Relaxed structures from a DFT study of Hf on Mo's site beside an adatom of H in free-standing monolayer 2H-MoTe2

They can include metastable forms and reference structures, such as a clean host or a free molecule. Learned potentials proposed many of the starting structures, and made any amorphous part.

A slab (HHfMo35Te72, net moment 1 μB), relaxed in rev-vdW-DF2:
109
Lattice="21.2289 0 0 -10.6145 18.3848 0 0 0 20" pbc="T T F"
Te 3.539 2.042 8.136
Te 7.079 2.045 8.122
Te 10.615 2.045 8.113
Te 14.159 2.044 8.123
Te 0.003 2.119 8.112
Te -1.776 5.138 8.112
Te 1.78 5.123 8.136
Te 5.312 5.107 8.123
Te 8.85 5.109 8.113
Te 12.386 5.108 8.117
Te 15.924 5.109 8.116
Te -3.536 8.179 8.117
Te 0.004 8.181 8.115
Te 3.542 8.18 8.109
Te 7.08 8.171 8.117
Te 10.617 8.174 8.12
Te 14.154 8.173 8.116
Te -5.3 11.233 8.119
Te -1.764 11.239 8.111
Te 1.77 11.237 8.113
Te 5.306 11.229 8.116
Te 8.852 11.241 8.132
Te 12.385 11.237 8.126
Te -7.057 14.277 8.124
Te -3.531 14.299 8.121
Te 0.002 14.299 8.113
Te 3.539 14.298 8.128
Te 7.058 14.276 8.117
Te -8.773 17.316 8.1
Te 8.764 17.311 8.119
Te -5.295 17.365 8.145
Te -1.761 17.362 8.11
Te 1.765 17.364 8.113
Te 5.282 17.355 8.113
Te 17.708 2.037 8.161
Te 10.618 14.32 8.181
Mo 7.11 0.002 9.933
Mo 10.615 0.001 9.924
Mo -1.765 3.138 9.95
Mo 5.312 3.065 9.939
Mo 8.851 3.07 9.926
Mo 12.382 3.062 9.925
Mo 15.919 3.078 9.937
Mo -3.543 6.141 9.93
Mo 7.085 6.129 9.927
Mo 10.616 6.129 9.926
Mo 14.157 6.132 9.926
Mo -0.011 6.151 9.934
Mo 3.553 6.157 9.931
Mo -5.304 9.192 9.927
Mo -1.763 9.203 9.926
Mo 1.775 9.198 9.926
Mo 5.307 9.192 9.927
Mo 8.844 9.191 9.931
Mo 12.389 9.191 9.931
Mo -7.064 12.241 9.938
Mo 3.537 12.248 9.928
Mo 7.061 12.245 9.938
Mo -3.526 12.254 9.928
Mo 0.003 12.258 9.925
Mo -5.295 15.299 9.941
Mo -1.76 15.323 9.927
Mo 1.762 15.323 9.927
Mo 5.309 15.319 9.941
Mo 3.526 18.378 9.932
Mo 3.567 0.018 9.962
Mo 1.804 3.088 9.952
Mo 10.625 12.247 9.951
Mo -8.776 15.291 9.968
Mo 8.776 15.261 9.969
Hf -10.601 18.361 9.986
Mo 6.993 18.361 9.958
Te 7.091 2.048 11.741
Te 10.616 2.045 11.736
Te 14.148 2.047 11.738
Te 17.692 2.053 11.738
Te 1.786 5.147 11.74
Te 5.316 5.117 11.739
Te 8.851 5.109 11.738
Te 12.385 5.108 11.733
Te 15.919 5.119 11.745
Te -3.535 8.183 11.737
Te 0.004 8.189 11.741
Te 3.542 8.185 11.745
Te 7.077 8.168 11.738
Te 10.617 8.168 11.738
Te 14.157 8.17 11.739
Te -5.289 11.224 11.742
Te -1.76 11.238 11.74
Te 1.767 11.236 11.738
Te 5.296 11.221 11.745
Te 8.843 11.226 11.746
Te -3.517 14.291 11.744
Te 0.002 14.297 11.739
Te 3.525 14.292 11.736
Te -5.256 17.361 11.745
Te -1.751 17.36 11.745
Te 1.755 17.363 11.74
Te 3.556 2.06 11.768
Te 0.002 2.184 11.807
Te -1.783 5.16 11.762
Te 12.394 11.222 11.753
Te -7.029 14.248 11.774
Te 7.029 14.246 11.781
Te 10.619 14.296 11.75
Te 8.653 17.259 11.834
Te 5.243 17.351 11.774
Te -8.659 17.267 11.852
H 10.621 17.98 11.9

A slab (HHfMo35Te72, charge -1), relaxed in rev-vdW-DF2:
109
Lattice="21.2289 0 0 -10.6145 18.3848 0 0 0 20" pbc="T T F"
Te 7.072 2.04 8.121
Te 10.614 2.041 8.117
Te 14.156 2.04 8.122
Te 0 2.123 8.108
Te -1.776 5.131 8.122
Te 1.775 5.131 8.122
Te 5.304 5.104 8.124
Te 8.844 5.106 8.116
Te 12.384 5.106 8.116
Te 15.925 5.103 8.124
Te -3.538 8.179 8.111
Te 0 8.18 8.117
Te 3.537 8.179 8.111
Te 7.075 8.172 8.119
Te 10.614 8.173 8.12
Te 14.153 8.172 8.119
Te -5.301 11.231 8.116
Te -1.767 11.237 8.112
Te 1.767 11.237 8.112
Te 5.301 11.231 8.116
Te 8.848 11.241 8.13
Te 12.381 11.241 8.13
Te -7.061 14.279 8.129
Te -3.533 14.295 8.121
Te 0 14.296 8.113
Te 3.533 14.296 8.121
Te 7.06 14.28 8.129
Te -8.77 17.314 8.104
Te 8.77 17.314 8.104
Te -5.288 17.358 8.13
Te -1.763 17.358 8.111
Te 1.763 17.358 8.111
Te 5.288 17.358 8.131
Te 3.523 2.034 8.154
Te 17.705 2.034 8.154
Te 10.614 14.321 8.175
Mo -1.784 3.123 9.949
Mo 1.784 3.123 9.949
Mo 5.312 3.064 9.937
Mo 8.846 3.063 9.925
Mo 12.383 3.063 9.925
Mo 15.916 3.064 9.937
Mo 7.077 6.129 9.926
Mo 10.614 6.126 9.925
Mo 14.151 6.129 9.926
Mo -3.543 6.154 9.929
Mo 0 6.151 9.933
Mo 3.542 6.154 9.929
Mo -5.301 9.193 9.926
Mo -1.77 9.201 9.925
Mo 1.77 9.201 9.925
Mo 5.301 9.193 9.926
Mo 8.843 9.19 9.93
Mo 12.385 9.191 9.93
Mo -7.057 12.237 9.937
Mo 7.057 12.237 9.937
Mo -3.53 12.251 9.927
Mo 0 12.256 9.923
Mo 3.53 12.251 9.927
Mo 10.614 12.25 9.949
Mo -5.29 15.306 9.939
Mo -1.762 15.318 9.926
Mo 1.761 15.318 9.926
Mo 5.29 15.306 9.939
Mo -3.511 18.379 9.931
Mo 0 18.377 9.924
Mo 3.51 18.379 9.931
Mo -8.79 15.281 9.966
Mo 8.79 15.281 9.966
Mo -7.025 18.369 9.957
Mo 7.025 18.369 9.958
Hf 10.614 18.365 9.975
Te 7.084 2.043 11.739
Te 10.614 2.04 11.73
Te 14.144 2.043 11.739
Te 3.539 2.051 11.744
Te 17.689 2.051 11.745
Te 5.308 5.113 11.736
Te 8.846 5.106 11.733
Te 12.383 5.106 11.733
Te 15.92 5.113 11.736
Te -3.537 8.184 11.741
Te 0 8.189 11.738
Te 3.537 8.184 11.741
Te 7.073 8.169 11.734
Te 10.614 8.167 11.735
Te 14.156 8.169 11.734
Te -5.291 11.222 11.743
Te -1.764 11.236 11.737
Te 1.763 11.236 11.737
Te 5.29 11.222 11.743
Te 8.839 11.226 11.745
Te 12.389 11.226 11.745
Te -3.52 14.289 11.741
Te 0 14.294 11.736
Te 3.519 14.289 11.741
Te -1.754 17.357 11.741
Te 1.753 17.357 11.741
Te 0 2.187 11.802
Te -1.782 5.153 11.751
Te 1.782 5.153 11.751
Te -7.033 14.252 11.765
Te 7.032 14.251 11.766
Te 10.614 14.298 11.752
Te -8.666 17.267 11.838
Te 8.664 17.266 11.839
Te -5.251 17.354 11.754
Te 5.25 17.354 11.754
H 10.609 18.022 11.896
